DFT results

When an O atom (bonded to 1 W at 1.74 Å and 1 Ga at 2.01 Å with an angle of 140°; bonded to the added W; 6.1 Å into the amorphous InGaZnO4 from the interface) at W on Ga's site with added H (charge +4; 5.9 Å into the amorphous InGaZnO4 from the interface) in a stack of model 2 of the amorphous SiO2/amorphous InGaZnO4 heterostructure is calculated with r2SCAN ΔSCF on HSE06 geometries (remark: atoms' shifts narrowly missed their lab check; one small model of the interface; includes a wider rearrangement of the stack), the O 1s core-level shift relative to the same atom in the defect-free structure is 1.15 eV. We ran ωB97M-V with measured sublimation enthalpies and rev-vdW-DF2's formation energy of the solid on the reaction 1/2 [Al(N(CH3)2)3]2(g) + RhCp(CO)2(g) → RhAl(s) + CpH(g) + 3 CH3NCH2(g) + 2 CO(g) + H2(g) (remark: this method missed its lab check) and found that its reaction enthalpy ΔH at T = 298 K is 3.45 eV. When a C atom (bonded to 3 H and C) of intact adsorbed Si(nPr)Cl3 on (-111)-oriented monoclinic HfO2 after surface hydroxylation (2.3 × 10¹⁴ terminal and 2.3 × 10¹⁴ bridging OH groups/cm²) (coverage = 0.76/nm2) is calculated with r2SCAN ΔSCF on r2SCAN+rVV10 geometries (remark: not checked against measurements; at best metastable, as a reacted form is lower), the core-level C 1s binding-energy shift (relative to C bonded to 3 H and C in gaseous Si(nPr)Cl3) is -0.86 eV, the initial-state part of the C 1s shift (relative to C bonded to 3 H and C in gaseous Si(nPr)Cl3) is -0.17 eV and the final-state (screening) part of the C 1s shift (relative to C bonded to 3 H and C in gaseous Si(nPr)Cl3) is -0.69 eV. When an O atom (bonded to 2 In and 1 Zn; 1.79 Å from the defect) at interstitial H (charge +1; as a hydroxyl; nearest metals Ga at 2.3 Å, Ga at 2.6 Å, In at 2.8 Å, In at 3.1 Å and In at 3.1 Å) in amorphous InGaZnO4 generated with a cooling rate of 3 K/ps is calculated with r²SCAN (remark: not checked against measurements; a learned potential made the glass; without the cell's charged background, about 0.2 eV higher per unit of positive charge; with the core hole its sign may differ), the initial-state O 1s binding energy relative to the average for oxygen in the defect-free film is -0.01 eV and the initial-state oxygen 1s core-electron binding energy minus that of the same atom without the defect is 0.47 eV. We ran RPBE//rev-vdW-DF2 on the surface reaction HF* + O* → OH* + F* on the Rh(111) surface (remark: a lower minimum lies just before the saddle; the top lies below the separated reactants or products) and found that its E_a relative to separately adsorbed reactants is 0.32 eV. When the dissociation of ZrO(OH)⁻ into Zr(OH)⁻ and O in the gas phase is calculated with ωB97M-V//ωB97X-D3(BJ) (remark: not checked against measurements), the dissociation energy D_0 is 8.31 eV. We ran r2SCAN+rVV10 on interstitial Mo inside the layer of free-standing Janus 2H-MoSSe monolayer (remark: the same atoms are lower as another defect; such values missed their lab check) and found that its trap level E_t − E_v (+2/+1) is -0.71 eV, its trap depth E_c − E_t (+2/+1) is 2.38 eV, its charge-state transition energy E(+2/+1) on the absolute vacuum scale is -6.59 eV, its trap level E_t − E_v (+1/0) is 0.18 eV, its trap depth E_c − E_t (+1/0) is 1.49 eV and its charge-state transition energy E(+1/0) on the absolute vacuum scale is -5.70 eV. When an N atom (in C9H24N3Zr; bonded to 2 C and Zr; one of 3 alike) of the adsorbed product of the step O-H* + Zr(NEtMe)4 → O-Zr(NEtMe)3* + HNEtMe on α-cristobalite SiO2(101) slab with single (Q3) silanols at a coverage of 4.9 nm⁻² (coverage = 0.61/nm2) is calculated with HSE06 ΔSCF on r2SCAN+rVV10 geometries (remark: not checked against measurements; the product may have lower forms), the N 1s binding energy shift relative to N bonded to 2 C and Zr in gas-phase TEMAZ is 0.29 eV. We ran r2SCAN+rVV10//rev-vdW-DF2 on the reaction Al(C2H5)(Cp)* → Al(C2H5)* + (Cp)* on Al-terminated Al3Ta(110) (remark: the same calculation in rev-vdW-DF2 missed its lab check; the saddle has no imaginary mode on a rigid slab) and found that its transition-state energy relative to the adsorbed reactant is 0.28 eV. When the gas-phase dissociation BMe2(OSiMe3)⁺ → BMe2 + OSiMe3⁺ (rearranged) is calculated with ωB97M-V//ωB97X-D3(BJ) (remark: not checked against measurements), the dissociation energy D_0 is 3.38 eV. When a free pair of neutral yttrium and palladium atoms (lowest-energy electronic state found) is calculated with scalar-relativistic r2SCAN, the energy spacing of the two most stable electronic configurations identified at an interatomic distance of 2.2 Å is 0.43 eV. We ran PBE0-D3(BJ)/SMD//B3LYP-D4 on the aqueous cleavage of the Si-O bond of Si(OSiH3)F2-OSiH3 (a cluster model of SiO2) by HF (3 further explicit waters, etchant at 1 mol/L, associative path) (remark: this method missed its lab check; the change with temperature is unreliable) and found that its log10 of the Eyring rate constant per bond (s⁻¹) at 80 °C and 1 M etchant is 4.0. We ran RPBE//rev-vdW-DF2 on the decomposition of surface-bound SiH2Cl2 to surface-bound SiHCl2 and hydrogen adatom on Cu(111) (remark: not checked against measurements) and found that its Δ_rE for separately adsorbed species is -0.43 eV. We ran r²SCAN on the Cu adatom on Al-terminated θ-CuAl2(211) (ideal cut, lowest-energy termination) (remark: not checked against measurements; this ideal face wouldn't be stable in equilibrium) and found that its effective formation energy E_f,eff at T = 300 °C, referenced to the stoichiometric bulk is 0.13 eV. In experiments on YNi2Ge2 (I4/mmm), a = 4.042, c = 9.776 Å (ThCr2Si2 type). When YNi2Ge2 [I4/mmm, No. 139] is calculated with r²SCAN, the lattice parameter along the a axis is 4.038 Å and the lattice parameter c is 9.752 Å. We ran r²SCAN on an interstitial Pt atom (Pt_i) in β-Si3N4 (net spin moment: 0 μB for charge 0, 1 μB for charge -1) (remark: one charge is never the lowest (negative U)) and found that its total mass-weighted distortion ΔQ (0/-1) is 1.75 amu^½ Å and its largest atomic displacement between the 0 and -1 charge states is 0.18 Å. We ran one-shot HSE06 on r2SCAN+rVV10 orbitals and geometries on anatase TiO2 (100) (bulk I41/amd, free-standing slab, 8 cation layers) (cell: 2×1, cell area: 72 Å², H2O uptake: 7 per face per cell) (remark: not checked against measurements; some molecules are loosely bound and turn easily; sensitive to the arrangement of H; one-shot gaps come out too wide in this compound; the k-mesh can miss a band edge) and found that its electron affinity referenced to the mean vacuum level of the two surfaces is 3.07 eV and its calculated E_gap (counting any surface states) is 4.26 eV. We ran rev-vdW-DF2 on dissociation of adsorbed CCCC into 2 adsorbed C2 on the Si-terminated tetragonal MoSi2(112) surface (remark: not checked against measurements) and found that its Δ_rE for separately adsorbed species is 1.04 eV. We ran BEEF-vdW on rescaled rev-vdW-DF2 geometries on inward diffusion of O at the Al-terminated RuAl(100) surface (1.4 O atoms/nm², from its most stable site up to 2.15 Å deep to that 2.15 to 4.3 Å deep) (remark: not checked against measurements) and found that its overall activation energy (no ZPE) is 0.95 eV. We ran RPBE//rev-vdW-DF2 on cyclopentadienyl adsorbates on iridium (111) (slab area 1.61 × 10⁻¹⁴ cm² per cell) (remark: not checked against measurements) and found that its mean reaction energy per adsorbate for forming the adlayer from CH4(g) and H2(g), at 0.6 nm⁻² is 5.57 eV, its mean reaction energy per adsorbate for forming the adlayer from CH4(g) and H2(g), at 1.2 nm⁻² is 5.68 eV, its mean reaction energy per adsorbate for forming the adlayer from CH4(g) and H2(g), at 1.9 nm⁻² is 5.78 eV, its mean reaction energy per adsorbate for forming the adlayer from CH4(g) and H2(g), at 2.5 nm⁻² is 5.92 eV, its mean reaction energy per adsorbate for forming the adlayer from CH4(g) and H2(g), at 3.1 nm⁻² is 6.48 eV and its mean reaction energy per adsorbate for forming the adlayer from CH4(g) and H2(g), at 3.7 nm⁻² is 6.80 eV. When an interstitial Mo atom (Mo_i) in CuAu-I GaAlAs2 (alloy with ordered site occupancies) is calculated with r2SCAN with HSE06 band edges (remark: a lower state may be missing), the most positive stable charge is 2 e and the lowest stable net charge is 0.00 e. When an O atom (neighbours Ga at 1.87 Å (which has 4 O), Ga at 1.92 Å (4 O), Zn at 2.01 Å (4 O); 2.68 Å from the defect) at an O vacancy (charge +1; the missing O was bonded to 1 In, 1 Ga and 2 Zn; nearest metals Ga at 1.8 Å, Zn at 2.2 Å, In at 2.5 Å, Zn at 2.6 Å and Zn at 3.2 Å) in a-InGaZnO (In:Ga:Zn = 1:1:4) is calculated with LAK on r2SCAN geometries (remark: not checked against measurements; a learned potential made the glass; this form is never the stable one in HSE06), the one-third of the trace of the ¹⁷O hyperfine tensor is -124 MHz, the principal ¹⁷O HFCC (smallest in magnitude) is -112 MHz, the intermediate-magnitude ¹⁷O A-tensor principal component is -112 MHz and the principal value of A(¹⁷O) with the largest magnitude is -149 MHz. When the gas-phase dissociative electron attachment e⁻ + nBuOH → nPr⁻ + CH2OH (parent molecule: 1-butanol) is calculated with PBE0-D3(BJ)//ωB97X-D3(BJ) (remark: not checked against measurements), the 0 K thermochemical threshold energy is 3.66 eV. When a substrate-free film of 10 cation planes cut parallel to (110) from a halite-type MgO crystal (Fm-3m) (clean surface) is calculated with r2SCAN on r2SCAN+rVV10 geometries (remark: not checked against measurements), the specific surface energy (mean of both faces) is 2.52 J/m², the energy relative to the bulk rock salt (Fm-3m) phase is 389.7 meV per cation and the magnitude of the vacuum-level offset between the two faces is 0.00 eV.